First-principles data

## polar orthorhombic (Pca21) ZrO2 with La on 6.25% of the cation sites and compensating vacancies on 1.56% of the O sites, with the dopants filling adjacent cation planes in turn, normal to the polar phase's c axis, stress-free, Zr30La2O63 cell
r²SCAN results
remark: not checked against measurements
tr(ε∞)/3: 4.99

## dysprosium-doped tetragonal ZrO₂ (space group P42/nmc) with Dy on 12.5% of its cation sites and compensating vacancies on 3.12% of its O sites, stress-free, one quasi-random Zr28Dy4O62 cell
HSE results
remark: not checked against measurements; the tetragonal cell is distorted, and is tetragonal only on average
tr(ε∞)/3: 4.60

## monoclinic (P21/c) Hf0.5Zr0.5O2 with Dy on 6.25% of the cation sites and compensating vacancies on 1.56% of the O sites, stress-free, one quasi-random Hf15Zr15Dy2O63 cell
r²SCAN+rVV10 results
remark: not checked against measurements
tr(ε∞)/3: 4.65

## gadolinium-doped HfO₂ in the polar Pca2_1 phase, Gd on 6.25% of cation sites with compensating V_O on 1.56% of O sites, stress-free, one quasi-random Hf30Gd2O63 cell
GGA-PBEsol results
remark: not checked against measurements
tr(ε∞)/3: 5.08

## P42/nmc tetragonal ZrO₂ containing 12.5% titanium on the metal sites, clamped to the polar phase's (001) plane at -2% biaxial strain, in its own lowest orientation, one quasi-random Zr28Ti4O64 cell
GGA-PBEsol results
remark: not checked against measurements
tr(ε∞)/3: 5.76

## P42/nmc-phase ZrO₂ whose cation sites are 3.12% La and whose anion sites are 1.56% Cl, stress-free, one quasi-random Zr31LaO63Cl cell
HSE results
remark: not checked against measurements; the tetragonal cell is distorted, and is tetragonal only on average
tr(ε∞)/3: 4.59

## ZrO₂ (polar orthorhombic, No. 29) doped with Ga on 6.25% of cation sites and F on 3.12% of anion sites, stress-free, one quasi-random Zr30Ga2O62F2 cell
GGA-PBEsol results
remark: not checked against measurements
tr(ε∞)/3: 5.38

## m-ZrO₂ (P21/c) with Ce on 6.25% of cation sites, arranged so the dopants fill neighbouring cation planes in turn, the planes normal to the polar phase's b axis, stress-free, Zr30Ce2O64 cell
GGA-PBEsol results
remark: not checked against measurements
tr(ε∞)/3: 5.45

## monoclinic (P21/c) HfO₂ with La on 6.25% and Al on 6.25% of cation sites and compensating vacancies on 3.12% of O sites, stress-free, one quasi-random Hf28La2Al2O62 cell
r²SCAN+rVV10 results
remark: not checked against measurements
tr(ε∞)/3: 4.48

## monoclinic (P21/c) Hf₀.₅Zr₀.₅O₂ with Gd on 3.12% and Ga on 3.12% of cation sites and compensating vacancies on 1.56% of O sites, stress-free, one quasi-random Hf15Zr15GdGaO63 cell
LDA results
remark: not checked against measurements
tr(ε∞)/3: 5.08

## orthorhombic Pca21 HfO₂ in which Y takes 12.5% of the metal sites by filling one adjacent metal plane after another normal to the a axis and 3.12% of the O atoms are removed to balance the charge, stress-free, Hf28Y4O62 cell
GGA-PBEsol results
remark: not checked against measurements
tr(ε∞)/3: 4.98

## monoclinic (P21/c) ZrO2 with La on 6.25% of the cation sites, Ga on 6.25% of the cation sites and compensating vacancies on 3.12% of the O sites, stress-free, one quasi-random Zr28La2Ga2O62 cell
HSE results
remark: not checked against measurements
tr(ε∞)/3: 4.41